DFT results

crystal & symmetry & theory & result \\
\hline
orthorhombic SrHgGeS$_4$ & Ama2, #40 & r²SCAN+rVV10 & electric field gradient (EFG) V$_{zz}$ at mercury nuclei -27.7 ×10²¹ V/m²; EFG asymmetry (Hg) 0.35 \\
orthorhombic Ca$_3$Ir & Cmcm, #63 & r²SCAN+rVV10 & electric field gradient (EFG) V$_{zz}$ at iridium nuclei 6.16 ×10²¹ V/m²; EFG asymmetry (Ir) 0.23; magnitude of C$_Q$(Ir) 122 MHz; frequency of the uppermost Ir NQR line 61.3 MHz \\
Ca2Ag2Au & C2/m & r2SCAN & electric field gradient (EFG) V$_{zz}$ at gold nuclei -14.7 ×10²¹ V/m²; EFG asymmetry (Au) 0.78; magnitude of C$_Q$(Au) 194 MHz; frequency of the uppermost Au NQR line 106 MHz \\
orthorhombic Mg$_2$PtIrO$_8$ & Cmmm, #65 & r2SCAN & electric field gradient (EFG) V$_{zz}$ at magnesium nuclei 0.26 ×10²¹ V/m²; electric field gradient (EFG) V$_{zz}$ at iridium nuclei -19.8 ×10²¹ V/m²; EFG asymmetry (Ir) 0.10 \\
orthorhombic SrIrO$_3$ & - & r2SCAN & electric field gradient (EFG) V$_{zz}$ at iridium nuclei 9.21 ×10²¹ V/m²; EFG asymmetry (Ir) 0.36 \\
orthorhombic HgCdS$_2$ & Pnma, #62 & r²SCAN+rVV10 & electric field gradient (EFG) V$_{zz}$ at mercury nuclei -15.6 ×10²¹ V/m²; EFG asymmetry (Hg) 0.79; magnitude of C$_Q$(Hg) 146 MHz; frequency of the uppermost Hg NQR line 80.0 MHz \\
orthorhombic Ca$_3$Au$_2$In$_9$ & Immm, #71 & r2SCAN & electric field gradient (EFG) V$_{zz}$ at gold nuclei -4.24 ×10²¹ V/m²; EFG asymmetry (Au) 0.59; magnitude of C$_Q$(Au) 56.0 MHz; frequency of the uppermost Au NQR line 29.6 MHz \\
hexagonal Zr$_2$PdPtGa$_2$ & P-6m2, #187 & r2SCAN & electric field gradient (EFG) V$_{zz}$ at platinum nuclei 28.3 ×10²¹ V/m²; EFG asymmetry (Pt) 0.00 \\
tetragonal VPd$_2$Au$_2$ & I4/mmm, #139 & r2SCAN & electric field gradient (EFG) V$_{zz}$ at gold nuclei 2.58 ×10²¹ V/m²; EFG asymmetry (Au) 0.20; magnitude of C$_Q$(Au) 34.2 MHz; frequency of the uppermost Au NQR line 17.2 MHz \\
tetragonal Ir$_4$Al & I4/m, #87 & r2SCAN & electric field gradient (EFG) V$_{zz}$ at iridium nuclei 7.41 ×10²¹ V/m²; EFG asymmetry (Ir) 0.66; magnitude of C$_Q$(Ir) 146 MHz; frequency of the uppermost Ir NQR line 78.3 MHz \\
HgGeI2 & R3m & r²SCAN+rVV10 & electric field gradient (EFG) V$_{zz}$ at mercury nuclei -1.66 ×10²¹ V/m²; EFG asymmetry (Hg) 0.00; magnitude of C$_Q$(Hg) 15.5 MHz; frequency of the uppermost Hg NQR line 7.76 MHz \\
orthorhombic V$_5$Ru$_6$Ir & Immm, #71 & r2SCAN & electric field gradient (EFG) V$_{zz}$ at iridium nuclei -2.27 ×10²¹ V/m²; EFG asymmetry (Ir) 0.13; magnitude of C$_Q$(Ir) 44.9 MHz; frequency of the uppermost Ir NQR line 22.5 MHz \\
orthorhombic PrPt & Pnma, #62 & r2SCAN & electric field gradient (EFG) V$_{zz}$ at platinum nuclei -16.3 ×10²¹ V/m²; EFG asymmetry (Pt) 0.91 \\
tetragonal TaVPt$_2$ & P4/mmm, #123 & r2SCAN & electric field gradient (EFG) V$_{zz}$ at tantalum nuclei -1.14 ×10²¹ V/m²; EFG asymmetry (Ta) 0.00; magnitude of C$_Q$(Ta) 87.4 MHz; frequency of the uppermost Ta NQR line 18.7 MHz \\
tetragonal MgTiIrIn & P4mm, #99 & r2SCAN & electric field gradient (EFG) V$_{zz}$ at iridium nuclei 2.88 ×10²¹ V/m²; EFG asymmetry (Ir) 0.00; magnitude of C$_Q$(Ir) 56.8 MHz; frequency of the uppermost Ir NQR line 28.4 MHz \\
tetragonal YHfSi & P4/nmm, #129 & r2SCAN & electric field gradient (EFG) V$_{zz}$ at hafnium nuclei -3.41 ×10²¹ V/m²; EFG asymmetry (Hf) 0.00; magnitude of C$_Q$(Hf) 278 MHz; frequency of the uppermost Hf NQR line 59.6 MHz \\
C15 PuIr$_2$ & - & r2SCAN & electric field gradient (EFG) V$_{zz}$ at iridium nuclei -24.8 ×10²¹ V/m²; EFG asymmetry (Ir) 0.00; magnitude of C$_Q$(Ir) 489 MHz; frequency of the uppermost Ir NQR line 245 MHz \\
Ti2Mn2Ir2AlSi & P-4m2 & r2SCAN & electric field gradient (EFG) V$_{zz}$ at iridium nuclei 7.15 ×10²¹ V/m²; EFG asymmetry (Ir) 0.24 \\
orthorhombic Ni$_2$AuAl & Pmmn, #59 & r2SCAN & electric field gradient (EFG) V$_{zz}$ at gold nuclei 5.65 ×10²¹ V/m²; EFG asymmetry (Au) 0.51 \\
FeB-type LaSi & - & r2SCAN & electric field gradient (EFG) V$_{zz}$ at lanthanum nuclei 6.79 ×10²¹ V/m²; EFG asymmetry (La) 0.02; magnitude of C$_Q$(La) 33.8 MHz; frequency of the uppermost La NQR line 7.24 MHz; electric field gradient (EFG) V$_{zz}$ at silicon nuclei -3.26 ×10²¹ V/m²; EFG asymmetry (Si) 0.75 \\
orthorhombic Ba$_{12}$SrAu$_5$ & Immm, #71 & r2SCAN & electric field gradient (EFG) V$_{zz}$ at strontium nuclei 2.07 ×10²¹ V/m²; EFG asymmetry (Sr) 0.55; magnitude of C$_Q$(Sr) 15.3 MHz; frequency of the uppermost Sr NQR line 2.48 MHz \\
NbPdPt & Imm2 & r2SCAN & electric field gradient (EFG) V$_{zz}$ at platinum nuclei 9.13 ×10²¹ V/m²; EFG asymmetry (Pt) 0.17 \\
orthorhombic CsHgTe & Immm, #71 & r²SCAN+rVV10 & electric field gradient (EFG) V$_{zz}$ at mercury nuclei 57.8 ×10²¹ V/m²; EFG asymmetry (Hg) 0.22 \\
monoclinic Cr$_2$Ni$_6$Pt & C2/m, #12 & r2SCAN & electric field gradient (EFG) V$_{zz}$ at platinum nuclei -11.9 ×10²¹ V/m²; EFG asymmetry (Pt) 0.51 \\
monoclinic FeAuTe$_4$ & C2/m, #12 & r²SCAN+rVV10 & electric field gradient (EFG) V$_{zz}$ at gold nuclei -15.5 ×10²¹ V/m²; EFG asymmetry (Au) 0.10; magnitude of C$_Q$(Au) 205 MHz; frequency of the uppermost Au NQR line 103 MHz \\
Ba2RhAuGe & P4/nmm & r2SCAN & electric field gradient (EFG) V$_{zz}$ at rhodium nuclei -1.23 ×10²¹ V/m²; EFG asymmetry (Rh) 0.00; electric field gradient (EFG) V$_{zz}$ at gold nuclei -20.1 ×10²¹ V/m²; EFG asymmetry (Au) 0.00; magnitude of C$_Q$(Au) 265 MHz; frequency of the uppermost Au NQR line 133 MHz \\
triclinic La$_4$Pd$_7$Au & P-1, #2 & r2SCAN & electric field gradient (EFG) V$_{zz}$ at gold nuclei -36.3 ×10²¹ V/m²; EFG asymmetry (Au) 0.29; magnitude of C$_Q$(Au) 481 MHz; frequency of the uppermost Au NQR line 244 MHz \\
hexagonal ZrPt$_3$ & P6$_3$/mmc, #194 & r2SCAN & electric field gradient (EFG) V$_{zz}$ at platinum nuclei 13.4 ×10²¹ V/m²; EFG asymmetry (Pt) 0.49 \\
Hf3NiIr2Ga2Al & Amm2 & r2SCAN & electric field gradient (EFG) V$_{zz}$ at iridium nuclei 42.8 ×10²¹ V/m²; EFG asymmetry (Ir) 0.20 \\
tetragonal Sr$_5$Ag$_2$In & I4/mcm, #140 & r2SCAN & electric field gradient (EFG) V$_{zz}$ at indium nuclei 0.91 ×10²¹ V/m²; EFG asymmetry (In) 0.00; magnitude of C$_Q$(In) 17.0 MHz; frequency of the uppermost In NQR line 2.83 MHz \\
monoclinic TlHgInCl$_4$ & C2/m, #12 & r²SCAN+rVV10 & electric field gradient (EFG) V$_{zz}$ at mercury nuclei -2.29 ×10²¹ V/m²; EFG asymmetry (Hg) 0.10; magnitude of C$_Q$(Hg) 21.5 MHz; frequency of the uppermost Hg NQR line 10.7 MHz \\
orthorhombic Ni$_3$Pt & Cmmm, #65 & r2SCAN & electric field gradient (EFG) V$_{zz}$ at platinum nuclei 3.10 ×10²¹ V/m²; EFG asymmetry (Pt) 0.29 \\